DFT results

| Compound | Symmetry | Method | Remark | Result |
|---|---|---|---|---|
| LiAgZnF4 | Imma | HSE06 | - | theoretical energy gap 3.79 eV |
| Ca2O8Ru3 | C2/m | r2SCAN | - | ΔE to next VB (same spin) 0.02 eV |
| GdNi9In2 | P4/mbm | r2SCAN | - | G 68.8 GPa; modulus of elasticity 180 GPa; ν 0.31; density 9.42 g/cm³; inverse volume compressibility 155 GPa; Ranganathan–Ostoja-Starzewski anisotropy index 0.12 |
| CrCs2H5 | P4/mmm | r2SCAN | - | cell volume per atom 20.9 Å3/atom |
| Mg2Pt3Sc | P4/mmm | r2SCAN | - | mean atoms-in-molecules (AIM) charge on Sc 1.68 e; mean atoms-in-molecules (AIM) charge on Mg 1.62 e; mean atoms-in-molecules (AIM) charge on Pt -1.64 e |
| Sc7BiP5 | Cmcm | r2SCAN | - | formation energy -1.48 eV/atom |
| C11H11BrO2S | P-1 | HSE06 | - | theoretical smallest valence-to-conduction band separation at the same k-point 4.75 eV; theoretical band-gap energy (incl. SOC) 4.74 eV |
| F7SrZn2 | Cmmm | r2SCAN | - | formation energy -2.75 eV/atom |
| CrCuHfS4 | Imma | r2SCAN | - | theoretical energy gap 0.48 eV |
| Al3Ca3PdSi2 | P-62m | r2SCAN | - | interband contribution to ε_2 at 3 eV 15; interband contribution to ε_2 at 5 eV 7.1 |
| ThI2Cl2 | C2/m | r2SCAN+rVV10 | elastically unstable | elastic tensor component C11 26.6 GPa; elastic tensor component C12 7.5 GPa; elastic tensor component C13 8.2 GPa; elastic tensor component C22 66.6 GPa; elastic tensor component C23 2.2 GPa; elastic tensor component C33 21.0 GPa |
| CoPuBr6 | C2/m | r2SCAN+U+rVV10 | - | size of the spin moment per cobalt atom with spin-orbit interaction included 2.65 μ_B; size of the spin moment per plutonium atom with spin-orbit interaction included 3.82 μ_B |